DFT results

[transition-state theory on HSE06-D3(BJ)//r2SCAN+rVV10] amorphous SiO2 with 4.1 OH per nm², carrying the product of O-H* + RuCp2 → O-Ru(C5H5)* + CpH, H2 adsorbed, 1.45 nm² cell (remark: not checked against measurements; one patch of a glass that a learned potential made; the precursor's own reaction is doubtful; the slab has a lower form): Arrhenius Ea for molecular desorption at 250 °C = 0.28 eV, base-10 logarithm of the rate constant for desorption of the intact molecule in s⁻¹ at 150 °C = 11.9, base-10 logarithm of the rate constant for desorption of the intact molecule in s⁻¹ at 250 °C = 12.5, base-10 logarithm of the rate constant for desorption of the intact molecule in s⁻¹ at 350 °C = 13.0
[transition-state theory on HSE06-D3(BJ)//r2SCAN+rVV10] non-crystalline Si3N4 with 4.3 surface NH2 and 4.3 surface NH per square nanometer, SiH3Cl adsorbed, 1.16 nm² cell (remark: not checked against measurements; one patch of a glass that a learned potential made; the slab has a lower form): Arrhenius Ea for molecular desorption at 250 °C = 0.90 eV, base-10 logarithm of the rate constant for desorption of the intact molecule in s⁻¹ at 150 °C = 6.2, base-10 logarithm of the rate constant for desorption of the intact molecule in s⁻¹ at 250 °C = 8.3, base-10 logarithm of the rate constant for desorption of the intact molecule in s⁻¹ at 350 °C = 9.7, base-10 logarithm of the rate constant for desorption of the intact molecule in s⁻¹ at 450 °C = 10.7